Ca:Hf0.5Zr0.5O2 in the antipolar Pbca phase, 6.25 cation% Ca, with compensating V_O on 3.12% of O sites, clamped to the polar phase's (111) plane at +2% biaxial strain, in its own lowest orientation, one quasi-random Hf15Zr15Ca2O62 cell
functional: r²SCAN+rVV10
Bader charge of Ca (average): 1.60 e
Bader charge of Hf (average): 2.72 e
Bader charge of Zr (average): 2.68 e
Bader charge of O (average): -1.36 e

gaseous BH(NMe3), name: hydrido(trimethylamine)boron
functional: binary-encounter-Bethe (BEB) theory on G0W0 levels//ωB97X-D3(BJ)
remark: not checked against measurements; a ground state's spin is unsure
total EI cross section (50 eV): 14.3 Å²
total EI cross section (70 eV): 14.8 Å²
total EI cross section (100 eV): 14.2 Å²
total EI cross section (200 eV): 11.0 Å²
total EI cross section (500 eV): 6.31 Å²
total EI cross section (1000 eV): 3.80 Å²

clean wurtzite ZnO(10-10) surface, etch step *ZnCl + HCl(g) → *ZnCl-Cl + H (on 1 O), where Cl is shared with Zn (HCl splitting its H-Cl bond; once the site has reacted with 1 HCl), 1.34 nm² cell
functional: RPBE//r²SCAN+rVV10
remark: not checked against measurements
reaction energy from separated reactants to product: -1.44 eV

rhombohedral LaAlO3 (space group R-3c), Bi on Al's site, net spin 1 μB at charge +1 and 0 μB at charge 0
functional: HSE06 + one-dimensional multiphonon theory
remark: one charge is never the lowest (negative U); depends on where the coupling is taken; such values missed their lab check badly, and real capture can be far faster
direct multiphonon hole capture cross-section at room temperature, charge state 0: 4.4e-22 cm²
direct multiphonon hole capture cross-section at 150 K, charge state 0: 5.2e-23 cm²
direct multiphonon hole capture cross-section at 450 K, charge state 0: 3.9e-21 cm²
Cp (300 K, direct multiphonon capture, defect charge q = 0 before capture): 3.1e-15 cm³/s
local Arrhenius activation energy of the cross-section for capturing a hole at charge 0, near 300 K: 0.12 eV

MgZnO2 (Pmc2₁) with 6.25% Sb substitution for Zn (1.3×10²¹ cm⁻³), ordered alloy, periodic array of neutral dopants, at the undoped r2SCAN lattice, site symmetry m, no spin-orbit coupling
functional: LAK on r²SCAN geometries
remark: the same calculation in HSE06 missed its lab check; another form is close in energy, and other methods may prefer it
optical (conductivity) effective mass of electrons in the a direction (undoped host, RBA, same carrier density): 0.496 m0
m_opt,b of the pristine host under rigid-band electron doping to the same carrier concentration: 0.514 m0
rigid-band optical mass m*_opt along c of the undoped crystal at matched electron density: 0.505 m0

GaAs, complex formed by a Mg-on-Ga substitution and an As monovacancy (Mg_{Ga}–V_{As}), charge 0, atom: Ga with 3 As at 2.53 to 2.54 Å and 1 Mg at 3.15 Å, 2.0 Å from the defect
functional: r²SCAN ΔSCF
remark: such values missed their lab check, which had only other elements; one k-point can split like atoms by about 0.3 eV
ΔBE(Ga 2p) vs. defect-free bulk: -0.28 eV
Ga 2p initial-state CLS vs. defect-free bulk: -0.12 eV
final-state term of the Ga 2p CLS (referenced to the defect-free bulk): -0.16 eV

a single Mn adatom on monolayer 1T-ZrS2
functional: rev-vdW-DF2
remark: the same calculation in r2SCAN+rVV10 missed its lab check on metal adatoms; a closer site of lower spin may have been missed
energy of adsorption from the free atom (negative for stable adsorption): -3.066 eV

TaF5 on a Si(100)-(2×1) slab whose dimer atoms each carry one Cl, coverage 0.85 per nm², intact
functional: r²SCAN+rVV10
remark: at best metastable, as a reacted form is lower in r2SCAN+rVV10
d_min(Ta_ads-Cl_surf): 2.79 angstrom
largest adsorption-induced change in Ta-F bond length: -0.044 angstrom

m-HfO2, complex formed by an In-on-Hf substitution and a Zr-on-Hf substitution (In_{Hf}–Zr_{Hf}), charge +1, spin 1, about C1 symmetry, nucleus: Zr with 7 O at 2.04 to 2.22 Å, part of the defect, 2.15 Å from the atom with the most spin
functional: DFT-HSE06
remark: the isotropic part lacks core polarization
axial hyperfine parameter b of ⁹¹Zr (defined by A∥ = a + 2b): -0.29 MHz

4H-SiC(0001):OH, with a 1:1 ratio of OH to top-layer Si atoms, ordered monolayer of the silanetriol C11H27NO3Si (O-H* + R-Si(OH)3 → O-Si(OH)2R* + H2O, R = 11-aminoundecyl), 4.88 molecules per nm², 2 per cell
functional: rev-vdW-DF2
remark: this kind of calculation missed its lab check; on the hexagonally stacked one of this polytype's two terraces; such tilts were far too large; the silanes aren't cross-linked
average tail tilt angle from the surface normal: 26.5 deg

Mn substituting for Al at the coincidence interface of RuAl(110) with Ta-terminated WC-type TaN(0001), one solute atom per 1.51 nm², matched at 6:10 surface cells, rotated by 24.7°, TaN strained by 1.6% and -0.5%
functional: DFT-r2SCAN
remark: not checked against measurements; an idealized interface, with no sites tried inside the TaN
solute segregation energy to the energetically preferred site from a substitutional site in bulk RuAl (negative if bound): -0.08 eV

gas-phase protolysis Rh(Me-amd)(CO)2 + N2H4 → Rh(NH2NH)(CO)2 + HMe-amd, HMe-amd: N,N'-dimethylacetamidine, Me-amd: N,N'-dimethylacetamidinate
functional: transition-state theory with Eckart tunneling on ωB97M-V//ωB97X-D3(BJ)
remark: this method missed its lab check on rates; overstated, as the saddle lies below the reactants
decadic logarithm of the fraction of reactive collisions in the infinite-pressure limit at 100 °C: -4.5
decadic logarithm of the fraction of reactive collisions in the infinite-pressure limit at 200 °C: -4.0
decadic logarithm of the fraction of reactive collisions in the infinite-pressure limit at 300 °C: -4.2
decadic logarithm of the fraction of reactive collisions in the infinite-pressure limit at 400 °C: -4.4

Si–N bond cleavage in Si(CH2SiH3)(OH)2-NHSiH3 (a cluster model of SiCN) by aqueous F⁻ in the presence of NH4⁺, 3 further explicit waters, etchant at 1 mol/L, its parts already together, associative path
functional: r²SCAN-D4/SMD//B3LYP-D4
remark: this method missed its lab check
ΔG of the product complex vs. separated reactants (25 °C): -16.1 kJ mol⁻¹

β-Si3N4(0001) with 6.0 NH2 and 6.0 NH per nm², C atom (in a molecule with no bond to the surface; bonded to 2 H and 2 C) of intact adsorbed (3-aminopropyl)triethoxysilane, coverage 0.67 per nm²
functional: r²SCAN+rVV10
C–H bond length: 1.10 angstrom
C–C bond length: 1.53 angstrom
height relative to the topmost heavy atom of the surface before adsorption: 3.4 angstrom

α-cristobalite SiO2(101) with a single-silanol density of 4.9 nm⁻², band of the skeletal bend at CH bonded to two C and Ru (mixed with the Ru-C stretch of C bonded to O and Ru; skeletal bend at Ru bonded to six C and O; the lower in wavenumber of 2 such; one mode per cell) at the reacting site after the step Ru(chd)(CO)3 → Ru(chd)(CO)2* + CO (chd = 1,3-cyclohexadiene), 1.6 nm² cell
functional: rev-vdW-DF2
remark: not checked against measurements; the product may have lower forms
surface-normal component of the infrared intensity per cell: 0.2 km/mol

the reaction Si2H6* → SiH3SiH2* + H* on Si-terminated IrSi(011) (axes b < a < c) precovered with 4.4 PF3 per nm², 1.57 nm² cell
functional: rev-vdW-DF2
remark: this method missed its lab check on clean surfaces' barriers; the saddle has no imaginary mode on a rigid slab
ETS − EIS, with the adsorbed reactant as initial state: 0.15 eV